Crystal	Space group	Method	Remark	Enthalpy of formation [eV/atom]	lab value
Ba$_2$EuCaMg$_2$	I4/mmm	r²SCAN	not the ground state	-0.02	-
AlB4N3P2	Cm	RPA@r²SCAN	doubtful: it includes the strain energy of another functional's geometry	-0.47	-
ZnSiAs$_2$	Pna2$_1$	vdW-DF2	-	-0.17	ZnSiAs2 (I-42d): formation enthalpy = -92.9 kJ/mol
cubic NdNi4Ag	F-43m	PBEsol	-	-0.22	-